Computed values

Compound & Space group & Functional & Result \\
\hline
La3Ni2Ag4 & C2/m & DFT-r2SCAN & lightness (L*) 79; color coordinate a* 2; yellowness (b*) 0.00; chroma (C*_ab) 2 \\
Sr2RhPtN & P4/mmm & DFT-r2SCAN & lightness (L*) 77; color coordinate a* -3; yellowness (b*) 1; chroma (C*_ab) 3 \\
NiPd5Au2 & Pbam & DFT-r2SCAN & average net Bader charge per Ni atom 0.51 e; average net Bader charge per Pd atom -0.01 e; average net Bader charge per Au atom -0.22 e \\
Sb2Se & P-3m1 & r2SCAN+rVV10 & ⟨V_Bader⟩(Sb) 28.8 Å³; ⟨V_Bader⟩(Se) 29.5 Å³ \\
Zr5Si2Bi & I4/mcm & DFT-r2SCAN & bulk modulus B_0 122 GPa \\
SrVF6 & P-1 & r2SCAN+U & shear modulus μ 22.5 GPa; tensile modulus 58.7 GPa; negative ratio of transverse to axial strain 0.30; mass per unit volume 4.19 g/cm³; K 49.5 GPa; universal anisotropic index 1.1 \\
CuO & C2/m & r2SCAN+U & net magnetization 0.00 μB per atom \\
NaSr2InI6 & R3 & r2SCAN+rVV10 & ⟨V_Bader⟩(Na) 10.4 Å³; ⟨V_Bader⟩(Sr) 20.7 Å³; ⟨V_Bader⟩(In) 32.3 Å³; ⟨V_Bader⟩(I) 57.3 Å³ \\